Calculated properties

Q: What does DFT-HSE06 give for chlorine interstitial defect in amorphous In-Ga-Zn oxide of metal composition In:Ga:Zn = 5:1:6 (remark: a learned potential made the glass; not checked against measurements; a lower hop is often missed; one hop doesn't show how mobile it is)?
A: The standard deviation over sites of the lowest single-hop barrier (charge -1, Cl moves to another place) is 0.52 eV.

Q: What does DFT-HSE06 give for interstitial H in amorphous In-Ga-Sn oxide (In:Ga:Sn = 1:1:1) (remark: a learned potential made the glass; not checked against measurements; in r2SCAN it would probably ionise first at some sites; a larger cell would probably lower r2SCAN's barrier at some sites)?
A: The standard deviation over sites of the lowest single-hop barrier (charge -1, from H on metal to a hydroxyl) is 0.39 eV.

Task: estimate the HISS result for a substitutional fluorine impurity (F_O) in amorphous In-Ga-Zn-O of composition In:Ga:Zn = 2:2:1 (remark: a learned potential made the glass; not checked against measurements; a lower hop is often missed; one hop doesn't show how mobile it is).
Answer: standard deviation over sites of the lowest single-hop barrier (charge +1, F moves to another place) 0.49 eV

Task: estimate the DFT-r2SCAN result for an O vacancy holding one H in amorphous In-Al oxide (In:Al = 2:1) (remark: a learned potential made the glass; not checked against measurements; in r2SCAN it would probably ionise first at some sites).
Answer: standard deviation over sites of the lowest single-hop barrier (charge +1, H moves among the metals) 0.32 eV

Task: estimate the DD-PBE0 result for interstitial O in amorphous In-Ga oxide (In:Ga = 1:2) (remark: a learned potential made the glass; not checked against measurements; it may sooner change its charge at some sites; a lower hop is often missed).
Answer: standard deviation over sites of the lowest single-hop barrier (charge -2, the spare oxide ion moves on) 0.32 eV

Task: estimate the DD-PBE0 result for Cl on O's site in amorphous InGaZnO4 (remark: a learned potential made the glass; not checked against measurements; a lower hop is often missed; one hop doesn't show how mobile it is).
Answer: standard deviation over sites of the lowest single-hop barrier (charge +1, Cl moves to another place) 0.87 eV

Q: What does DD-PBE0 give for a substitutional chlorine impurity (Cl_O) in amorphous In-Ga-Zn-O of composition In:Ga:Zn = 2:1:1 (remark: a learned potential made the glass; not checked against measurements; a lower hop is often missed; one hop doesn't show how mobile it is)?
A: The standard deviation over sites of the lowest single-hop barrier (charge +1, Cl moves to another place) is 0.69 eV.